Computed values

Formula  Symmetry  Case  Functional  Remark  Result
c-Si  -  Cᵢ–Bi_Si, charge +1  r2SCAN meta-GGA  such values missed their lab check; one k-point can split like atoms by about 0.3 eV; the frozen core may make Si's shifts 10 to 20% too large  initial-state Si 2p BE shift vs. pristine bulk (one atom, 1.3 Å from defect center) 0.66 eV; initial-state Si 2p BE shift vs. pristine bulk (one atom, 2.1 Å from defect center) 0.81 eV; initial-state Si 2p BE shift vs. pristine bulk (one atom, 3.0 Å from defect center) 0.14 eV; initial-state Si 2p BE shift vs. pristine bulk (one atom, 3.1 Å from defect center) 0.14 eV; initial-state Si 2p BE shift vs. pristine bulk (one atom, 3.4 Å from defect center) 0.24 eV; initial-state Si 2p BE shift vs. pristine bulk (one atom, 3.5 Å from defect center) 0.23 eV
4H-CSi  -  Cᵢ–As_Si, 4H polytype, charge -1, on the Si site with 4 C at 1.89 to 1.90 Å  r2SCAN meta-GGA  such values missed their lab check; the frozen core may make Si's shifts 10 to 20% too large  initial-state Si 2p BE shift vs. pristine bulk (one atom, 2.3 Å from defect center) -0.61 eV; initial-state Si 2p BE shift vs. pristine bulk (one atom, 2.7 Å from defect center) -0.60 eV; initial-state Si 2p BE shift vs. pristine bulk (one atom, 2.9 Å from defect center) -0.68 eV; initial-state Si 2p BE shift vs. pristine bulk (one atom, 3.1 Å from defect center) -0.68 eV; initial-state Si 2p BE shift vs. pristine bulk (one atom, 3.2 Å from defect center) -0.47 eV; initial-state Si 2p BE shift vs. pristine bulk (one atom, 3.3 Å from defect center) -0.48 eV
zinc-blende SiGe  F-43m  interstitial H, an ordered alloy, charge -1  r2SCAN meta-GGA  such values missed their lab check; one k-point can split like atoms by about 0.3 eV; the frozen core may make Si's shifts 10 to 20% too large  initial-state Si 2p BE shift vs. pristine bulk (one atom, 1.6 Å from defect center) -0.54 eV; initial-state Si 2p BE shift vs. the perfect crystal (avg. of 3 atoms, 2.5 Å from defect center) -0.31 eV; initial-state Si 2p BE shift vs. the perfect crystal (avg. of 4 atoms, 4.5 Å from defect center) -0.24 eV
β-N₄Si₃  -  Ir_Si, charge +1  r2SCAN meta-GGA  such values missed their lab check; the frozen core may make Si's shifts 10 to 20% too large  initial-state Si 2p BE shift vs. pristine bulk (one atom, 2.9 Å from defect center) 0.76 eV; initial-state Si 2p BE shift vs. the perfect crystal (avg. of 2 atoms, 3.0 Å from defect center) 0.36 eV; average initial-state Si 2p core-level shift (CLS, binding-energy scale) from pristine bulk for 2 atoms in the shell 3.1 Å from the defect center, lower in value of the shell's 2 environments 0.41 eV; initial-state chemical shift of the silicon 2p binding energy, referenced to the perfect lattice, for the atom with the higher value of 2 distinct kinds lying 3.1 Å from the centre of the defect 0.63 eV; initial-state Si 2p BE shift vs. the perfect crystal (avg. of 2 atoms, 3.3 Å from defect center) 0.42 eV; initial-state Si 2p BE shift vs. the perfect crystal (avg. of 2 atoms, 3.6 Å from defect center) 0.69 eV